Within r2SCAN+rVV10, one NH3 molecule in amorphous SiOₓ with x = 1.75 (modelled as Si40O70) (at one cell's lowest site, centred 2.4 Å from the nearest atom of the undisturbed glass, closest contact N to Si 2.04 Å, at rest) (remark: the glass is a bond-switching model) is found to have a 7th highest harmonic normal-mode frequency of the gas species with the glass network fixed of 750 1/cm, a 8th highest harmonic normal-mode frequency of the gas species with the glass network fixed of 740 1/cm, a 9th highest harmonic normal-mode frequency of the gas species with the glass network fixed of 360 1/cm, a 10th highest harmonic normal-mode frequency of the gas species with the glass network fixed of 220 1/cm, a 11th highest harmonic normal-mode frequency of the gas species with the glass network fixed of 210 1/cm and a 12th highest harmonic normal-mode frequency of the gas species with the glass network fixed of 160 1/cm.
Within r2SCAN+rVV10, one NO molecule in a-SiO2 (normal density, bond-switching model) (at one cell's lowest site, centred 3.14 Å from the nearest atom of the undisturbed glass, closest contact N to O 3.05 Å, at rest) (remark: the glass is a bond-switching model; the search can miss sites where the gas takes an electron or reacts) is found to have a highest harmonic frequency from the guest-only partial Hessian of 1990 1/cm, a 2nd highest harmonic frequency of the guest (host atoms fixed) of 130 1/cm, a 3rd largest harmonic wavenumber of the guest species with the host immobilized of 90 1/cm, a 4th highest harmonic normal-mode frequency of the gas species with the glass network fixed of 70 1/cm and a 5th highest harmonic normal-mode frequency of the gas species with the glass network fixed of 60 1/cm.
One N2 molecule in amorphous-phase As2Se3 (at one cell's bottleneck, centred 2.44 Å from the nearest atom of the undisturbed glass, closest contact N to Se 2.86 Å, at the transition state) was studied in r2SCAN+rVV10 (remark: a learned potential made the glass; the top is approximate, as no saddle converged), where its highest harmonic frequency from the guest-only partial Hessian equals 2430 1/cm, its 2nd highest harmonic frequency of the guest (host atoms fixed) equals 200 1/cm, its 3rd largest harmonic wavenumber of the guest species with the host immobilized equals 180 1/cm, its 4th highest harmonic normal-mode frequency of the gas species with the glass network fixed equals 140 1/cm and its 5th highest harmonic normal-mode frequency of the gas species with the glass network fixed equals 120 1/cm.
One Ne atom in amorphous-phase La2Si2O7 (at one cell's lowest site, centred 2.91 Å from the nearest atom of the undisturbed glass, closest contact Ne to O 2.92 Å, at rest) was studied in r2SCAN+rVV10 (remark: a learned potential made the glass; a structure isn't fully relaxed), where its highest harmonic frequency from the guest-only partial Hessian equals 100 1/cm, its 2nd highest harmonic frequency of the guest (host atoms fixed) equals 90 1/cm and its 3rd largest harmonic wavenumber of the guest species with the host immobilized equals 60 1/cm.
Within r2SCAN+rVV10, one NH3 molecule in amorphous-phase GeSe2 (at one cell's bottleneck, centred 2.26 Å from the nearest atom of the undisturbed glass, closest contact H to Se 2.66 Å, at the transition state) (remark: a learned potential made the glass; one of the path's saddles is unconfirmed, so the barrier may be too low; a lower path may be missing) is found to have a 7th highest harmonic normal-mode frequency of the gas species with the glass network fixed of 430 1/cm, a 8th highest harmonic normal-mode frequency of the gas species with the glass network fixed of 310 1/cm, a 9th highest harmonic normal-mode frequency of the gas species with the glass network fixed of 240 1/cm, a 10th highest harmonic normal-mode frequency of the gas species with the glass network fixed of 190 1/cm and a 11th highest harmonic normal-mode frequency of the gas species with the glass network fixed of 160 1/cm.